compound  symmetry  system  functional  remark  result
4H-SiC  P6_3mc  antisite carbon on the silicon sublattice neighboring vanadium on the silicon site, 4H polytype, charge -1, spin 1, on the quasi-cubic site of Si and the quasi-cubic site of Si, about C1 symmetry, nucleus: Si with 4 C at 1.83 to 1.90 Å, 3.13 Å from the atom with the most spin  DD-PBE0 on HSE06 geometries  -  spin-up minus spin-down electron count in the atom's Voronoi cell 0.011 electrons
Ga1 P1  -  Mg_Ga-H_i complex, charge -1, spin 1/2, about Cs symmetry, nucleus: Ga with 4 P at 2.37 to 2.49 Å, with the most spin  r2SCAN on HSE06 geometries  this charge is never the stable one  spin-up minus spin-down electron count in the atom's Voronoi cell 0.208 electrons
monoclinic HfO2  P2_1/c  Si_Hf-Sn_Hf complex, charge -1, spin 1/2, about C1 symmetry, nucleus: Sn with 6 O at 2.05 to 2.44 Å, part of the defect and with the most spin  PBEsol on HSE06 geometries  this charge is never the stable one  spin-up minus spin-down electron count in the atom's Voronoi cell 0.361 electrons
rutile SnO2  P4_2/mnm  Sc_Sn, charge 0, spin 1/2, about Cs symmetry, nucleus: Sn with 6 O at 2.05 to 2.07 Å, 4.84 Å from the atom with the most spin, mean of 2 alike  DD-PBE0 on HSE06 geometries  -  spin-up minus spin-down electron count in the atom's Voronoi cell 0.000 electrons
beta-Si3N4  -  Ag_Si, charge 0, spin 3/2, about Cs symmetry, nucleus: Si with 4 N at 1.67 to 1.75 Å, 3.61 Å from the atom with the most spin, mean of 2 alike  HSE06  -  spin-up minus spin-down electron count in the atom's Voronoi cell 0.008 electrons; l = 0 projected spin population in the atom's PAW sphere -0.001 electrons; p-projected spin magnetization within the atom's PAW sphere -0.002 electrons; atomic d spin population ρd (PAW sphere) 0.007 electrons
diamond-cubic Ge  Fd-3m  interstitial Ti, at the measured lattice, charge +2, spin 1, about C3v symmetry, nucleus: Ge with 4 Ge at 2.44 to 2.45 Å, 6.18 Å from the atom with the most spin, mean of 3 alike  r2SCAN on HSE06 geometries  a mean over unlike nuclei or directions  spin-up minus spin-down electron count in the atom's Voronoi cell 0.002 electrons
As1 Ga1  -  N_As-Sn_Ga complex, charge 0, spin 1/2, about C3v symmetry, nucleus: Ga with 4 As at 2.45 to 2.46 Å, 6.47 Å from the atom with the most spin, mean of 3 alike  DD-PBE0 on HSE06 geometries  a mean over unlike nuclei or directions  spin-up minus spin-down electron count in the atom's Voronoi cell 0.020 electrons
Hf1 O4 Si1  I4_1/amd  N_O-P_Si complex, charge -1, spin 1/2, about C1 symmetry, nucleus: Hf with 8 O at 2.17 to 2.30 Å, with the most spin  r2SCAN on HSE06 geometries  this charge is never the stable one  spin-up minus spin-down electron count in the atom's Voronoi cell 0.553 electrons
Si  -  In_Si-Se_Si complex, charge 0, spin 1/2, about C3v symmetry, nucleus: Si with 4 Si at 2.36 Å, 3.71 Å from the atom with the most spin, mean of 6 alike  HSE06  probably depends on the cell's size  spin-up minus spin-down electron count in the atom's Voronoi cell 0.014 electrons; l = 0 projected spin population in the atom's PAW sphere 0.002 electrons; p-projected spin magnetization within the atom's PAW sphere 0.001 electrons; atomic d spin population ρd (PAW sphere) 0.001 electrons
Hf1 O4 Zr1  Pc  Mg_Hf-Si_Hf complex, polar orthorhombic phase, Hf and Zr in alternate (001) planes, charge -1, spin 1/2, about C1 symmetry, nucleus: Si with 4 O at 1.60 to 1.69 Å and 1 Zr at 2.94 Å, part of the defect, 3.24 Å from the atom with the most spin  HSE06  this charge is never the stable one  spin-up minus spin-down electron count in the atom's Voronoi cell -0.001 electrons
zinc-blende InP  F-43m  Se on P's site next to a vacancy of In, charge -1, spin 1/2, about Cs symmetry, nucleus: P with 4 In at 2.56 to 2.57 Å, 4.05 Å from the atom with the most spin  DD-PBE0 on HSE06 geometries  -  spin-up minus spin-down electron count in the atom's Voronoi cell 0.041 electrons
Ga1 N1  -  Mo_i, charge +2, spin 1, about Cs symmetry, nucleus: Mo with 6 N at 2.08 to 2.43 Å and 5 Ga at 2.31 to 2.69 Å, part of the defect and with the most spin  HSE06  -  spin-up minus spin-down electron count in the atom's Voronoi cell 1.470 electrons; l = 0 projected spin population in the atom's PAW sphere 0.005 electrons; p-projected spin magnetization within the atom's PAW sphere -0.001 electrons; atomic d spin population ρd (PAW sphere) 1.279 electrons; atomic f spin population ρf (PAW sphere) 0.001 electrons
Al1 N1  -  Ge_Al-S_N complex, charge -1, spin 1/2, about Cs symmetry, nucleus: S with 3 Al at 2.18 to 2.20 Å and 1 Ge at 2.52 Å, part of the defect, 2.52 Å from the atom with the most spin  r2SCAN on HSE06 geometries  -  spin-up minus spin-down electron count in the atom's Voronoi cell 0.132 electrons
Mg1 O1  -  Zr_Mg, charge +1, spin 1/2, about D4h symmetry, nucleus: Zr with 6 O at 2.10 to 2.18 Å, part of the defect and with the most spin  DD-PBE0 on HSE06 geometries  -  spin-up minus spin-down electron count in the atom's Voronoi cell 0.695 electrons
cubic diamond (C)  -  Pt_C, charge -1, spin 3/2, about Td symmetry, nucleus: Pt with 4 C at 1.88 Å, part of the defect and with the most spin  HSE06  -  spin-up minus spin-down electron count in the atom's Voronoi cell 0.908 electrons; l = 0 projected spin population in the atom's PAW sphere -0.007 electrons; p-projected spin magnetization within the atom's PAW sphere 0.144 electrons; atomic d spin population ρd (PAW sphere) 0.566 electrons
alpha-Al2O3  -  Mg_Al-Cu_i complex, charge -1, spin 1/2, about C3 symmetry, nucleus: O with 4 Al at 1.81 to 2.00 Å, 4.38 Å from the atom with the most spin, mean of 3 alike  r2SCAN on HSE06 geometries  this charge is never the stable one  spin-up minus spin-down electron count in the atom's Voronoi cell 0.005 electrons
m-ZrO2  -  Cl_O-Ta_Zr complex, charge +1, spin 1/2, on the O site with 3 Zr at a mean 2.09 Å, about C1 symmetry, nucleus: Ta with 6 O at 2.03 to 2.20 Å and 1 Cl at 2.37 Å, part of the defect and with the most spin  PBEsol on HSE06 geometries  -  spin-up minus spin-down electron count in the atom's Voronoi cell 0.489 electrons